Calculations on cesium calcium arsenide (CsCaAs) (P4/nmm, tetragonal) with PET-OMAD-S (machine-learned potential) yield an enthalpy of formation of -0.89 eV atom⁻¹.
With r²SCAN, we obtain for the Ta-Au compound TaAu (Cmme, orthorhombic) (pressure: 20 GPa) an a-axis length of 3.723 Å, a unit-cell edge length b of 4.113 Å, a unit cell dimension c of 8.435 Å, a crystal density of 19.44 g/cc, an average nearest-neighbor distance of 2.772 Å and a minimum first-shell distance around Ta of 2.772 Å.
Calculations on Ga4SiO8 (C2/m, monoclinic) with r2SCAN+D4 yield a relative permittivity ε_r (electronic contribution, averaged over directions) of 3.469 and a zero-frequency electronic refractive index (directional average) of 1.863.
Calculations on Ca3PN3 (P4/mmm) with PBEsol yield an elastic stiffness coefficient c33 of 183.7 GPa, an elastic stiffness coefficient c44 of 64.70 GPa, a Poisson's ratio (Hill) of 0.214, a polycrystalline longitudinal elastic wave velocity v_l of 7.221 km/s, a polycrystalline transverse sound velocity of 4.355 km/s and a Θ_D (elastic) of 582.7 K.